First-principles data

DFT-PBEsol run on tetragonal Ni₆GaSe₂ [I4mm] finished: V/N = 13 Å^3/atom
DFT-HSE06 run on orthorhombic RaIBr [Pnma] finished: theoretical VBM–CBM gap = 4.7 eV
DFT-PBE run on tetragonal ThPdPtGe₂ [P4/nmm] finished: magnetic moment = 0.0 μB per atom
DFT-r2SCAN run on tetragonal Zr₂Ti₂MoCu [P4/nmm] finished: mass density = 6.79 g/cm3, decomposition energy ΔE_d (compound minus competing phases) = 37 meV atom⁻¹, crystal binding energy relative to isolated atoms = 5.12 eV atom⁻¹, density of states at the Fermi level = 1.06 per eV per atom
DFT-r2SCAN run on CaAl2O4 [Fd-3m] finished: mass density = 3.49 g/cm3, decomposition energy ΔE_d (compound minus competing phases) = 147 meV atom⁻¹, crystal binding energy relative to isolated atoms = 6.13 eV atom⁻¹; vs observed: CaAl2O4 (monoclinic, P21/c): density 2982 kg/m³
DFT-r2SCAN run on tetragonal TaNb₃O₅ [I4̄m2] finished: V/N = 12 Å^3/atom
r²SCAN+rVV10 run on orthorhombic KCoO₂ [Cmcm] finished: mass density = 3.24 g/cm3, crystal binding energy relative to isolated atoms = 4.37 eV atom⁻¹; vs observed: KCoO2 (tetragonal, P4/nmm): density 3.65 g/cm³ (powder, directly measured, not X-ray density)
DFT-PBE run on tetragonal SrPt₂Hg₂ [I4/mmm] finished: V/N = 24 Å^3/atom
r²SCAN+U run on monoclinic AgPdCrF₆ [Cm] finished: maximum local moment m_max = 2.40 Bohr magnetons, magnetic polarization J = 0.00 T, FM stabilisation energy against the most favourable competing order = -2 meV per magnetic atom
DFT-r2SCAN run on cubic Cs₂AgGdBr₆ [Fm3̄m] finished: theoretical VBM–CBM gap = 2.9 eV
HSEsol run on tetragonal AgGaSnSe₄ [I4̄] finished: formation energy per atom = -0.5 eV atom⁻¹
r²SCAN+rVV10 run on trigonal Sr₃C₆Se₂Cl₂ [P3̄m1] finished: mass density = 3.48 g/cm3, crystal binding energy relative to isolated atoms = 5.99 eV atom⁻¹, density of states at the Fermi level = 0.001 per eV per atom